Calculated properties

## antiferrodistortive SrTiO3, chromium at the titanium position, charge -1, spin 3/2, about C1 symmetry, nucleus: Cr with 6 O at 1.97 to 1.99 Å, part of the defect and with the most spin
DD-PBE0 on HSE06 geometries results
remark: not checked against measurements; some of the distortion may be the host's own; its structure isn't quite that of the measured centre
CQ(⁵³Cr): 0.63 MHz

## HfZrO4 (hafnium zirconium oxide) [Pc], chromium at the hafnium position, polar orthorhombic phase, Hf and Zr in alternate (001) planes, charge +1, spin 1/2, about C1 symmetry, nucleus: Cr with 6 O at 1.61 to 2.13 Å, part of the defect and with the most spin
PBEsol on HSE06 geometries results
remark: not checked against measurements; may be spin-contaminated
CQ(⁵³Cr): -14.5 MHz